Computed values

formula; symmetry; system; functional; result; measured
Ge6Se5Te; C2/m; -; r²SCAN; "lattice parameter a 13.30 Å; lattice constant b 4.036 Å; c-axis lattice parameter 11.55 Å; D_calc 5.649 g/cc; average distance from each atom to its closest neighbor 2.658 Å; conventional-cell β 114.7 °"; -
Mo-Ir-Co compound Mo₂Ir₃Co₃; P-6m2; -; r²SCAN; "lattice parameter a 5.373 Å; c-axis lattice parameter 4.256 Å; D_calc 14.75 g/cc; average distance from each atom to its closest neighbor 2.631 Å"; -
HfTiCo₂B₆ (hafnium titanium cobalt boride); C2/m; at 10 GPa; r²SCAN; "lattice parameter a 17.43 Å; lattice constant b 3.174 Å; c-axis lattice parameter 6.035 Å; D_calc 8.140 g/cc; average distance from each atom to its closest neighbor 1.911 Å; minimum first-shell coordination distance d_min of Co 1.954 Å"; -
YAB (YAl₃B₄O₁₂); -; at 12 GPa; HSE06; "lattice parameter a 9.163 Å; c-axis lattice parameter 7.009 Å; D_calc 3.959 g/cc; average distance from each atom to its closest neighbor 1.475 Å; minimum first-shell coordination distance d_min of B 1.354 Å; d_max from B to its first coordination shell 1.366 Å"; "YAl3B4O12 (R32) at ambient pressure: a = 9.287 Å; YAl3B4O12 (huntite type, R32) at ambient pressure: density 3.72 g/cm³ (single crystal)"